Simulation summary

formula	space group	method	E_form [eV/atom]
Al1 Ga2 Ni3	#164	DFT (r2SCAN)	-0.47